DFT results

Ba3Sc4O9 (space group R-3, no. 148), +4.5% equibiaxial strain in (11-20), other strain components zero; r2SCAN meta-GGA (remark: without LO-TO splitting); maximum zone-center phonon frequency (no LO-TO splitting): 642 cm⁻¹
BaCaIrAgN (space group Imma); r2SCAN meta-GGA (remark: without LO-TO splitting); maximum zone-center phonon frequency (no LO-TO splitting): 848 cm⁻¹
BeZn2Te3 (space group Imm2, no. 44); HSE06 hybrid DFT (remark: without LO-TO splitting); maximum zone-center phonon frequency (no LO-TO splitting): 450 cm⁻¹
Rb2LiMoF6 (space group Fm-3m, no. 225); DFT (PBEsol) (remark: without LO-TO splitting); maximum zone-center phonon frequency (no LO-TO splitting): 519 cm⁻¹
W2Co3Al (space group Cmmm, no. 65), -1.2% isotropic strain within the (001) plane; DFT (PBEsol) (remark: without LO-TO splitting); maximum zone-center phonon frequency (no LO-TO splitting): 447 cm⁻¹
Pt3Se4Te2 (space group P3m1, no. 156), uniaxially strained by +1.6% along [11-20]; r²SCAN+D3(BJ) (remark: without LO-TO splitting); maximum zone-center phonon frequency (no LO-TO splitting): 216 cm⁻¹
ZrAl3-type Pd3In (space group I4/mmm, no. 139), uniaxially strained by +2% along [001]; HSE06 hybrid DFT (remark: without LO-TO splitting); maximum zone-center phonon frequency (no LO-TO splitting): 197 cm⁻¹
Pb2SiGe3 (space group Cm), at 6 GPa; DFT (PBEsol) (remark: without LO-TO splitting); maximum zone-center phonon frequency (no LO-TO splitting): 409 cm⁻¹
AgCu2AsO4 (space group I-42m, no. 121); DFT (PBEsol) (remark: without LO-TO splitting); maximum zone-center phonon frequency (no LO-TO splitting): 671 cm⁻¹
AcRhH6 (space group R-3m, no. 166); sX-LDA (remark: without LO-TO splitting); maximum zone-center phonon frequency (no LO-TO splitting): 2040 cm⁻¹
calcium indate (CaIn2O4) (space group Fd-3m, no. 227); PET-MAD-S 1.6 (machine-learned potential) (remark: without LO-TO splitting); maximum zone-center phonon frequency (no LO-TO splitting): 601 cm⁻¹
WAlO4 (space group C2/m, no. 12); PET-OMAD-S+D3(BJ) (machine-learned potential) (remark: without LO-TO splitting); maximum zone-center phonon frequency (no LO-TO splitting): 876 cm⁻¹